DFT-PBEsol run on Co5Pt2 (C2/m), (1 0 0)-oriented surface, 8.0-Å-thick slab finished: surface energy σ = 2.84 J/m²
mTASK run on Sr2Ag (C2/m), (1 1 0)-oriented surface, 12.0-Å-thick slab finished: vacuum work function = 1.89 eV
DFT (LDA) run on cubic MgO2, Ta substituting for Mg (Ta_{Mg}), substitution level 1/8 (remark: doubtful: it includes the strain energy of another functional's geometry) finished: energy of substitution = -0.69 eV
r²SCAN+D3(BJ) run on ZrSHBr (R3m), ultrathin sheet, 4L (remark: doubtful) finished: CBM depth below vacuum = 6.97 eV
hybrid DFT (HSE06) run on SrGaBi (Pnma), (100) surface, 12.5 Å film finished: vacuum work function = 3.94 eV
DFT-PBEsol run on SrNi4O8 (R-3m), N substituting for Ni (site 1 of 2), 6.25% N finished: length of lattice vector a = 5.652 Å, unit cell dimension c = 17.54 Å, ⟨dNN⟩ (dopant site, 6-fold coordination) = 1.984 Å, volume change per atom = 0.235 %
DFT (LDA) run on Fe (Fm-3m), (0 0 1)-oriented surface, 6.8-Å-thick slab (remark: doubtful) finished: magnetic moment per atom = 2.44 μ_B/atom
DFT-PBEsol run on VNbW2O10 (P4mm), neutral O vacancy defect (Va_{O}) (next to 1 V and 1 W), 28-atom supercell, elemental reference states (remark: doubtful) finished: formation energy = 3.74 eV